Computed values

compound	space group	case	functional	result
ordered CuIn0.5Ga0.5Se2	I-4, no. 82	ε_[001] = +4.5%, uniaxial	GGA-PBEsol	length of lattice vector a 5.578 Å; unit-cell edge length c 11.89 Å; theoretical density 5.634 g/cm3; ⟨dNN⟩ 2.438 Å; shortest In–X distance (X in the first shell) 2.615 Å; d_max from In to its first coordination shell 2.615 Å
PbSn4Se5	I4/mmm	-	r²SCAN	length of lattice vector a 4.278 Å; unit-cell edge length c 30.26 Å; theoretical density 6.457 g/cm3; ⟨dNN⟩ 2.985 Å